LDA on r2SCAN+rVV10 geometries predicts that a t-HfO2 (101) slab in vacuum (P42/nmc, 6 cation layers) (indexed on a 3.6 × 3.6 × 5.2 Å cell, 1×2 cell, bare, doped with 2 Y for Hf and 1 O vacancy per 89 Å² cell, dopants in the second cation layer) (remark: the same calculation in r2SCAN+rVV10 missed its lab check; the doped film is only metastable; the doped film is only metastable with the dopants in the middle) has a segregation energy from the film's middle (negative if favorable) of -0.576 eV per Y.
PBEsol on r2SCAN+rVV10 geometries gives a free-standing (101) film of 6 cation layers cut from tetragonal (P42/nmc) Hf0.5Zr0.5O2 (indexed on a 3.6 × 3.6 × 5.2 Å cell, Hf and Zr in alternate planes, bare, doped with 2 Y for Hf and 1 O vacancy per 45 Å² cell, dopants in the second cation layer) (remark: the same calculation in r2SCAN+rVV10 missed its lab check; the doped film is only metastable with the dopants in the middle) a segregation energy from the film's middle (negative if favorable) of -0.478 eV per Y.
LDA on r2SCAN+rVV10 geometries gives a free-standing (101) film of 6 cation layers cut from tetragonal (P42/nmc) ZrO2 (indexed on a 3.6 × 3.6 × 5.2 Å cell, bare, doped with 2 Y for Zr and 1 O vacancy per 45 Å² cell, dopants in the second cation layer) (remark: the same calculation in r2SCAN+rVV10 missed its lab check; the doped film is only metastable with the dopants in the middle) a segregation energy from the film's middle (negative if favorable) of -0.405 eV per Y.